Simulation summary

orthorhombic dicalcium germanide | the study of doping limits (r2SCAN+rVV10, against HSE06's band edges) | n-type doping limit below the conduction-band bottom: -0.61 eV | p-type doping limit above the valence-band top: -0.72 eV
CeNiAl (space group P6̄2m, no. 189) | r²SCAN | density: 6.84 g/cm³ | energy above competing phases: -25 meV/atom | cohesive energy: 4.62 eV/atom | states at Fermi level: 0.64 per eV per atom
rutile germania (space group P4₂/mnm, no. 136) | DFT-LDA | energy of formation: -2.02 eV per atom [experiment: formation enthalpy = -580.2 kJ/mol (crII, 298.15 K)]
Hf₂AsTe₂ (space group R3̄m, no. 166) | r2SCAN+rVV10 | net moment: 0.00 μB per atom
vanadium nitride (space group I4/mmm, no. 139) | r2SCANh | theoretical band gap: 0.87 eV [experiment: VN (NaCl type, Fm-3m): band gap = 0 eV (a metal, no gap)]
Gd6FeSb2 (space group P-62m), (21-30) surface | r²SCAN | surface energy: 0.97 J/m²
Cu₂HgGeTe₃S (space group Cm, no. 8), (010) facet | r²SCAN (remark: on the HgGeTeS side of (010), next to Hg and S) | barrier to splitting gaseous H2 in r2SCAN: 0.926 eV | transition-state energy for splitting H2 in r2SCAN: 0.93 eV | energy of H2's fragments side by side in r2SCAN: 0.31 eV
YNiSn (space group Pnma), (210) surface, no spin | r²SCAN | surface energy: 1.31 J/m²